Q: What does r2SCAN+rVV10 give for the band of the Si-O stretch of O bonded to Hf and Si (the lower in wavenumber of 2 such; 3 modes per cell) at the reacting site after the step O-H* + (O)2Hf(NEtMe)2* → (O)3Hf(NEtMe)* + HNEtMe (earlier: Hf(NEtMe)4 binds at O-H and loses NEtMe as HNEtMe, then the grafted group loses NEtMe as HNEtMe to another O-H) on amorphous SiO2 with 4.1 OH/nm² (simulation cell of 1.5 nm²) (remark: such values missed their lab check in r2SCAN+rVV10; one small patch, and a learned potential made the glass; the product may have lower forms)?
A: The harmonic wavenumber of the band's lowest mode is 946 cm-1, the harmonic wavenumber of the band's highest mode is 995 cm-1, the harmonic wavenumber (as seen by a field normal to the surface) is 984 cm-1 and the harmonic wavenumber (as seen by a field parallel to the surface) is 964 cm-1.

Task: estimate the r2SCAN+rVV10 result for the band of the antisymmetric deformation of CH3 bonded to N (mixed with the umbrella of CH3 bonded to N; 16 modes per cell) at the reacting site after the step Hf(NMe2)4 → Hf(NMe2)3* + NMe2* on clean p(2×2)-reconstructed Ge(100) surface with asymmetric dimers (simulation cell of 1.3 nm²) (remark: the product may have lower forms).
Answer: harmonic wavenumber of the band's lowest mode 1430 cm-1, harmonic wavenumber of the band's highest mode 1502 cm-1, harmonic wavenumber (as seen by a field normal to the surface) 1478 cm-1 and harmonic wavenumber (as seen by a field parallel to the surface) 1457 cm-1

Task: estimate the r2SCAN+rVV10 result for the band of the Ga-O stretch of OH bonded to Ga (mixed with the antisymmetric Ga-N stretch of NH bonded to three Ga; 6 modes per cell) on GaN(10-10), with one OH on each top Ga and one H on each top N (1.0 nm² cell).
Answer: harmonic wavenumber of the band's lowest mode 618 cm-1 and harmonic wavenumber of the band's highest mode 648 cm-1

Task: estimate the r2SCAN+rVV10 result for the band of the bend of OH bonded to Si (mixed with the Si-O stretch of OH bonded to Si; motion of the slab's own bonds; 5 modes per cell) at the reacting site after the step O-H* + HfCl4 → O-HfCl3* + HCl on silicon (111) surface terminated with one OH group per outermost atom (simulation cell of 1.2 nm²) (remark: an idealized termination; the product may have lower forms).
Answer: harmonic wavenumber of the band's lowest mode 888 cm-1, harmonic wavenumber of the band's highest mode 937 cm-1, harmonic wavenumber (as seen by a field normal to the surface) 932 cm-1 and harmonic wavenumber (as seen by a field parallel to the surface) 905 cm-1

Q: What does r2SCAN+rVV10 give for the band of the Ga-O stretch of O bonded to Ga and Si (mixed with the Si-O stretch of O bonded to Ga and Si; 2 modes per cell) at the reacting site after the step O-H* + O-SiH2(NHtBu)* → (O)2SiH2* + tBuNH2 (earlier: SiH2(NHtBu)2 binds at O-H and loses NHtBu as tBuNH2) on amorphous InGaZnO4 with 6.9 OH/nm² (simulation cell of 1.2 nm²) (remark: such values missed their lab check in r2SCAN+rVV10; one small patch, and a learned potential made the glass; the product may have lower forms)?
A: The harmonic wavenumber of the band's lowest mode is 535 cm-1, the harmonic wavenumber of the band's highest mode is 562 cm-1, the harmonic wavenumber (as seen by a field normal to the surface) is 561 cm-1 and the harmonic wavenumber (as seen by a field parallel to the surface) is 542 cm-1.

Task: estimate the r2SCAN+rVV10 result for the band of the bend of CH bonded to two C and Ir (mixed with the C-C stretch of CH bonded to two C and Ir; the 3rd highest in wavenumber of 5 such; 2 modes per cell) at the reacting site before the step C5H5* + H* → CpH (earlier: CpH dissociates at a bond to H) on bare Ir(111) (1.0 nm² cell) (remark: such values missed their lab check in r2SCAN+rVV10).
Answer: harmonic wavenumber of the band's lowest mode 1054 cm-1 and harmonic wavenumber of the band's highest mode 1070 cm-1

Q: What does r2SCAN+rVV10 give for the band of the rock of NH2 bonded to Si (the higher in wavenumber of 2 such; 2 modes per cell) at the reacting site after the step N-H* + MoCl5 → N-MoCl4* + HCl on β-Si3N4(0001) with 6.0 NH2 and 6.0 NH per nm² (1.5 nm² cell) (remark: such values missed their lab check in r2SCAN+rVV10; other bonds also changed, which the equation doesn't show; the product may have lower forms)?
A: The harmonic wavenumber of the band's lowest mode is 907 cm-1 and the harmonic wavenumber of the band's highest mode is 911 cm-1.